Calculated properties

According to rev-vdW-DF2, the band of the antisymmetric C-H stretch of CH3 bonded to C (3 modes per cell) at the reacting site after the step O-H* + GaEt3 → O-GaEt2* + C2H6 on hydroxylated (-111) surface of monoclinic HfO2 with 2.3 terminal OH/nm² and 2.3 bridging OH/nm² (cell area 1.3 nm²) (remark: such values missed their lab check in r2SCAN+rVV10; the product may have lower forms) has a harmonic wavenumber (intensity-weighted mean) of 2985 cm-1.
At the optB88-vdW//rev-vdW-DF2 level, the Ni(CO)* → Ni* + CO* step on a NiSi2(111) surface terminated by Si and precovered with 10.4 Si atoms per nm² (surface cell area 1.15 nm²) (remark: this method puts whole depositions too far uphill) shows a reaction energy (each species adsorbed separately) of 1.29 eV.
According to PW6B95-D3(BJ)//ωB97X-D3(BJ), the gas-phase formation of Ti(CH3O)3Cl and HCl from Ti(CH3O)2Cl2 and CH3OH by protonolysis (remark: the same calculation in ωB97M-V missed its lab check on transition metals' reaction enthalpies) has a reaction enthalpy at 298 K of 17.0 kJ/mol.
According to HISS, a Si vacancy near the interface of pseudomorphic Ge on Si(001) (0.7 Å into the Si from interface 1, at a site bonded to 2 Ge + 2 Si) (remark: one site in one model; shallow levels aren't counted; a nearby site is lower; a lower state of another sort isn't counted) has a stable charge with the Fermi level at the VBM of Ge of -1 e and a stable charge with the Fermi level at the CBM of Ge of -2 e.
According to HSE06, a threefold As with two Ga and one As neighbour, carrying a dangling bond, near the interface of Al2O3 on As-terminated GaAs(001) (1.2 Å into the GaAs from interface 1, the upper As-terminated (001) face of GaAs against Al2O3, total charge 0, reaction: As• + HF → As-F + H) (remark: one path at one site in one model; the dangling bond's spin starts on another atom; the released atom ends up bonded, not free; an end point may not be fully relaxed; the path dips below its end; not checked against measurements) has an energy of the final state relative to the neutral dangling bond alone and HF in the gas of 0.83 eV.
According to HSE06, a single germanium vacancy near the boundary between SiO2 and (110) Si0.75Ge0.25 pseudomorphically strained to silicon (4.8 Å into Si0.75Ge0.25 from interface 1, local environment 1 Ge + 3 Si) (remark: one site in one model; the carrier is trapped on other atoms nearby; this method missed its lab check; includes rebonding) has a vertical level above valence band of Si0.75Ge0.25 (charge -1 to -2) of 0.86 eV, a relaxation energy after the vertical transition (charge -1 to -2) of 0.28 eV and a mass-weighted displacement ΔQ between the charge states (-1/-2) of 3.0 amu^½ Å.
According to rev-vdW-DF2//r2SCAN+rVV10, the etch step CHF3(g) → CHF2 (on 2 Cu) + F (on 2 Cu) (CHF3 breaking its C-F bond) on clean Cu(110) (1.08 nm² surface cell) (remark: not checked against measurements) has an activation barrier (from the adsorbed state) of 1.39 eV, a transition-state energy (relative to the separated reactants) of 1.27 eV, a reverse barrier of 1.53 eV and an overall barrier (largest rise from any state to a later one) of 1.39 eV.
At the rev-vdW-DF2 level, the F adatom on Pd(111) (least strongly bound atom of the F adlayer (5.0 nm⁻², 3 per cell), lowest-energy site, other adatoms remaining on the surface) shows a largest displacement of a host atom (in the cell, from all its F atoms together) of 0.05 Å and a strain energy of the host lattice (in the cell, from all its F atoms together) of 0.07 eV.
According to harmonic transition-state theory on RPBE//rev-vdW-DF2, the dissociation of adsorbed NbCl5 into adsorbed NbCl4 and Cl on the H-covered, Si-terminated NbSi2(10-12) surface (9.8 H nm⁻²) (surface cell area 1.53 nm²) (remark: the surface itself rearranges; the layer rearranges into a higher form than its reference, and a lower one may exist; may be too fast, as any rise to the separated fragments isn't counted; the reactant is unbound in this method, so this means little) has a log10 of the forward rate constant in s⁻¹ (200 °C) of 10.8, a log10 of the forward rate constant in s⁻¹ (300 °C) of 11.2 and a log10 of the forward rate constant in s⁻¹ (400 °C) of 11.4.
According to LAK on r2SCAN geometries, an O atom (bonded to 4 Zn; 3.81 Å from the defect) at an O vacancy with one H 2.9 Å away (charge -1; as H on metal; the missing O was bonded to 4 Zn; the metals nearest to the vacant site are Zn at 1.5 Å, Zn at 1.6 Å, Zn at 1.8 Å, Zn at 2.3 Å and Zn at 3.2 Å) in amorphous In-Zn oxide (In:Zn = 1:2) (remark: such values missed their lab check; a learned potential made the glass; it may ionize in a larger cell; metals trap two of the electrons, and in HSE06 such forms are almost never as stable as charge +1) has a quadrupole coupling C_Q of ¹⁷O of 2.33 MHz.
According to HSE06-D3(BJ)//r2SCAN+rVV10, the etch step *Al + *NH + HF(g) + HF(g) → *Al-F + *NH-H + HF(g) (HF splitting its H-F bond over Al and NH, with a second HF as the proton's relay) on (10-10)-oriented AlN with one Al–NH2 bond per surface Al and one N–H bond per surface N (0.93 nm² surface cell) (remark: not checked against measurements; other bonds change too) has a reaction energy (from the separated reactants to the separated products) of -0.59 eV, a reaction energy (from the separated reactants to the adsorbed products, before desorption) of -1.50 eV and a desorption energy of the gaseous product of 0.91 eV.
According to r2SCAN+rVV10, a C atom (in CH3; bonded to 3 H, and to Si of the surface) of reacted AlMe2Cl (split into CH3AlBrCl (with Br from the slab, with no bond to the surface) and CH3 (on Si)) on Br–Si(100)(2×1) with one Si–Br bond per dimer atom (adsorbed at an areal density of 0.85/nm²) (remark: other products may be lower) has a bond length C-H of 1.09 Å, a bond length C-Si (to the surface) of 1.87 Å and a height above the adsorbate-free surface's top heavy atom of -0.2 Å.
At the r2SCAN level, an O atom (bonded to 1 In and 2 Ga; 3.05 Å from the defect) at an O vacancy holding two H (charge 0; as two H on metals; the missing O was bonded to 2 Ga; nearest metals Ga at 1.7 Å, Ga at 1.9 Å, Ga at 2.6 Å, In at 3.4 Å and In at 3.5 Å) in a-InGaO (In:Ga = 1:2) (remark: not checked against measurements; a learned potential made the glass; includes a lasting rearrangement of the glass; with the core hole its sign may differ) shows an initial-state O 1s binding-energy shift (relative to its element's mean in the defect-free film) of -0.20 eV and an initial-state O 1s binding-energy shift (relative to the same atom without the defect) of 0.01 eV.
At the r2SCAN+rVV10 level, Nb/Nb(110), single adatom at a close-packed step (remark: this method missed its lab check on barriers; the slab's magnetism may be an artefact) shows a hopping barrier on the upper terrace of 0.242 eV, a hopping barrier along the step's foot of 0.353 eV, a barrier for descending the step by exchange, from its upper edge of 0.250 eV and a Ehrlich-Schwoebel barrier by exchange (descent saddle less terrace saddle) of -0.133 eV.
According to r2SCAN, Be on B's site next to C on B's site in BN in F-43m (charge 0, Cs symmetry, atom: the defect's Be, with 4 N as neighbours) has a single-atom (Einstein) wavenumber (stiffest axis, with all other atoms held) of 860 cm-1, a single-atom (Einstein) wavenumber (middle axis, with all other atoms held) of 850 cm-1 and a single-atom (Einstein) wavenumber (softest axis, with all other atoms held) of 801 cm-1.
At the r2SCAN+rVV10 level, a short-circuited TiN(111)/Al0.86B0.14N(0001)/TiN(111) capacitor with a wurtzite film and Ti-terminated electrodes (rock-salt TiN contacts strained to fit a film 8 cation layers thick, ordered alloy with the less common cation in zigzag chains, single polarization domain) (remark: the same calculation in HSE06 missed its lab check; an interface reacted) shows an electron barrier (interface that the polarization points away from) of 1.80 eV, an electron barrier (interface that the polarization points toward) of 2.30 eV, a hole barrier (interface that the polarization points away from) of 3.32 eV and a hole barrier (interface that the polarization points toward) of 2.82 eV.
At the ωB97M-V//r2SCAN+rVV10 level, the ligand transfer F* + Hacac → acac* + HF, which hands acac to a top Li atom (originally bonded to 5 F) on (100) surface of LiF (1.18 nm² surface cell) (remark: r2SCAN+rVV10 missed its lab check on barriers; a higher saddle may lie on the way; a lower path may exist; the barrier may be largely the molecule's release from another site; the saddle may be that of another motion) shows an activation barrier (from the adsorbed state) of 2.13 eV and a transition-state energy (relative to the separated reactants) of 1.49 eV.
At the r2SCAN level, Be dissolved in C1 Ta2 in P-3m1 (Δμi ≤ 0 and vacancy E_f ≥ 0 as the only bounds on the rich limits, no limits from other compounds) (remark: this method missed its lab check) shows an equilibrium activation energy of diffusion by Ta vacancies, from its most stable site (Ta-rich) of 9.99 eV and an equilibrium activation energy of diffusion by Ta vacancies, from its most stable site (C-rich) of 7.10 eV.
At the HSE06 level, the La_Hf substitution in amorphous HfO2 and amorphous SiO2 stacked between TiN(001) electrodes with 1.7 more O atoms per nm² (5.9 Å from the electrode's outer plane at interface 1 (with the amorphous HfO2), in the amorphous HfO2, at a site bonded to 7 O, 8.6×10¹³ per cm²) (remark: one site in one model; includes another atom's leaving its site) shows a charge state at the electrode's Fermi level of -1 e, a number of Bader electrons that the electrode gains from the defect of -0.41, a length of the La atom's shortest bond, to O of 2.230 Å and a Bader charge of the La atom of 2.21 e.
According to r2SCAN, the complex formed by a Be dopant on a Si site and a Ge dopant on a Si site in 4H-SiC (4H host, defect of charge -2 at the Si site having 4 C atoms between 1.89 and 1.90 Å away) has a Bader charge of C (one atom 3.4 Å from the defect's centre) of -2.50 e, a Bader charge of Si (mean over 4 atoms 4.0 Å from the defect's centre) of 2.77 e and a Bader charge of Si (one atom 4.5 Å from the defect's centre) of 2.77 e.
At the r2SCAN+rVV10 level, the band of the antisymmetric C-H stretch of CH3 bonded to C (6 modes per cell) at the reacting site after the step Ge-H* + Hf(NEtMe)4 → Ge-Hf(NEtMe)3* + HNEtMe on hydrogen-terminated germanium (100)-(2×1) with one hydrogen atom at each end of every dimer (cell area 1.3 nm²) (remark: not checked against measurements; the product may have lower forms) shows an infrared intensity (per cell, field normal to the surface) of 29 km/mol.
According to r2SCAN, a Sb dopant on an Al site in Al1 Ru1 in Pm-3m (remark: not checked against measurements) has a solution energy (against bulk Sb and bulk Al) of 1.02 eV.
According to PBE0-D3(BJ)/SMD//B3LYP-D4, the aqueous-phase F⁻ attack that cleaves the Si–N bond of the SiN_x model cluster Si(NH2)3-NH2 (microsolvated with 1 extra H2O, 1 mol·L⁻¹ etchant, associative (via adduct)) (remark: this method missed its lab check; with so few waters the barrier may be far off; ωB97M-V's Si-N barriers are far below those from measured etch rates) has a Gibbs energy barrier at 25 °C (largest rise from the reactants or any minimum reached first) of 64.4 kJ/mol and a log10 of the Eyring rate per bond in s⁻¹ (25 °C, 1 mol/L of etchant) of 1.5.
According to PBEsol ΔSCF on r2SCAN+rVV10 geometries, an Al atom (bonded to 3 C, and to O of the surface) of intact adsorbed AlMe3 on bare a-Al2O3 (adsorbed at an areal density of 0.90/nm²) (remark: not checked against measurements; one small patch, and a learned potential made the glass; at best metastable, as a reacted form is lower) has a core-level Al 2p3/2 binding-energy shift (relative to Al bonded to 3 C in gaseous AlMe3) of -0.43 eV.